With ωB97M-V/SMD//B3LYP-D4 with no outer waters, we obtain for the aqueous equilibrium [Ir(H2O)6]³⁺ + C2H2N3⁻ ⇌ [Ir(C2H3N3)(OH)(H2O)4]²⁺ + H2O (ligand, in any protonation state: 1,2,4-triazole) (remark: this method missed its lab check; the method's mean absolute error on like measurements is 9.3 log units) a log10 of the complex formation constant at 25 °C of 27.5 and a Δ$_{r}$G° at 25 °C of -157.2 kJ mol⁻¹.
Calculations on the band of the Si-O stretch of OH bonded to Si (mixed with the motion of the slab's own bonds; bend of OH bonded to Si; 2 modes per cell) at the reacting site before the step O-SiMe3* + InMe3 → O-InMe2* + SiMe4 (earlier: SiMe3(NMe2) binds at O-H and loses NMe2 as HNMe2) on hydroxylated (101) face of α-cristobalite SiO$_{2}$ with 4.9 OH nm⁻² present as single silanols (supercell cross-section 1.6 nm²) with PBEsol (remark: such values missed their lab check in r2SCAN+rVV10) yield a mean harmonic wavenumber weighted by IR intensity of 954 cm^-1.
With r²SCAN, we obtain for a Ga atom (bonded to 4 O; 3.82 Å from the defect) at an O vacancy holding two H (charge +2; as one H on metal and a hydroxyl; the missing O was bonded to 2 Ga and 2 Zn; nearest metals Ga at 1.7 Å, Ga at 2.3 Å, Zn at 2.4 Å, Zn at 2.5 Å and Ga at 3.5 Å) in amorphous gallium-zinc oxide (2:1 Ga:Zn) (remark: such values missed their lab check; a learned potential made the glass) a C_Q(⁷¹Ga) of -12.1 MHz and an EFG asymmetry parameter η of 0.56.
With HSE06-D3//r2SCAN+rVV10, we obtain for SiMe3Cl adsorbed on fluorinated bixbyite Y2O3(111), with 9.3 F per nm² (adsorbed as the whole molecule, 0.52 per square nanometre) (remark: not checked against measurements; one of several forms of this termination; at best metastable, as a reacted form is lower in r2SCAN+rVV10) an energy of adsorption, negative when adsorption is favorable of -0.74 eV.
With r²SCAN, we obtain for an In atom (bonded to 5 O; 3.52 Å from the defect) at interstitial H (charge -1; as a hydroxyl; nearest metals Ga at 2.5 Å, In at 2.6 Å, In at 2.6 Å, Ga at 2.6 Å and In at 3.1 Å) in non-crystalline In–Ga–Zn oxide with [In]:[Ga]:[Zn] = 3:1:1 (remark: such values missed their lab check, which had only other elements; a learned potential made the glass; metals trap two of the electrons, and in HSE06 such forms are almost never as stable as charge +1) a ¹¹⁵In C_Q of 237 MHz and an EFG asymmetry parameter η of 0.86.
With LC-ωPBE-D3(BJ)/SMD//B3LYP-D4, we obtain for the aqueous cleavage of the Hf-O bond of Hf(OH)3-OHf(OH)3 (a cluster model of HfO2) by water (6 further explicit waters, in pure water, hydrolysis) (remark: this method missed its lab check; the change with temperature is unreliable; the metal has fewer neighbors than in many solids, so may react far more easily than its film; the metal may hold too few waters; ωB97M-V's barriers on metals are below measured ones; forms with a further bridge, which can be much lower, were left out) a log10 of the Eyring rate constant per bond (s⁻¹) in pure water at 80 °C of 4.8 and a log10 of the Eyring rate constant per bond (s⁻¹) in pure water at 160 °C of 6.3.
With optB88-vdW on rev-vdW-DF2 geometries, we obtain for an ordered monolayer of the phosphonic acid C10H6F17O3P (R-PO(OH)2 → RPO3H* + ½ H2, R = 1H,1H,2H,2H-perfluorodecyl) on Ir(111) (clean surface) (1-molecule cell, 2.62 molecules/nm²) (remark: not checked against measurements; noisy by about 0.05 eV) a Φ$_{bare}$ of 5.78 eV.
Calculations on ZrN (No. 225) (relaxed [111] tensile loading at a fixed hydrostatic pressure of −2 GPa, stress and strain measured from equilibrium at that pressure) with PBEsol yield a true stress in tension at 15% strain of 46.5 GPa and a true stress in tension at 17.5% strain of 53.5 GPa.
With LAK with a full core hole on r2SCAN geometries, we obtain for an O atom (neighbours In at 2.07 Å (which has 5 O), In at 2.13 Å (6 O), In at 2.24 Å (6 O), In at 2.29 Å (5 O)) in amorphous In-Ga-Zn oxide (In:Ga:Zn = 2:1:1) (defect-free, quenched sample 5, 1 eV broadening, energy scale calibrated to ZnO's measured peak) (remark: not checked against measurements; a learned potential made the glass) an O K-edge absorption intensity at the top of peak 1 of 2 (as a cross section) of 1.04 Mb and a peak absorption cross section at the oxygen K edge (2nd peak out of 2) of 0.78 Mb.
Calculations on the band of the Si-H stretch of SiH2 bonded to N and O (the higher in wavenumber of 2 such; one mode per cell) at the reacting site before the step O-SiH2(NHtBu)* + H2O → O-SiH2(OH)* + tBuNH2 (earlier: SiH2(NHtBu)2 binds at O-H and loses NHtBu as tBuNH2) on amorphous InGaZnO$_{4}$ surface model (OH coverage = 6.9 nm⁻²) (supercell cross-section 1.2 nm²) with r2SCAN+rVV10 (remark: one small patch, and a learned potential made the glass) yield an average interatomic distance in the bonds that stretch of 1.477 angstrom and a Cartesian force constant of the bonded pair projected onto the bond axis of 16.8 eV/Å².
With r²SCAN, we obtain for N substituting for O ($\mathrm{N_{O}}$) in zircon-type HfSiO$_{4}$ (total magnetic moment 1 μB for q = +4 and 2 μB for q = +3) (remark: it has rearranged away from the named sites; the same atoms are lower as another defect; one charge is never the lowest (negative U); the spin is unsure; such values missed their lab check) a ΔE$_{rel}$ at q = +3, initial geometry q = +4 of 0.47 eV.
With RPBE//rev-vdW-DF2, we obtain for the reaction Ru(chd)(CO)3* → Ru(cyclo[CH2CHCHCHCHCH])(CO)3* + H* on Ru(10-15) precovered with 11.8 H per nm² (1.69 nm² cell, chd: 1,3-cyclohexadiene) (remark: it binds differently on the clean surface) a transition-state energy relative to that on the clean surface, both referenced to the gas phase of 1.80 eV.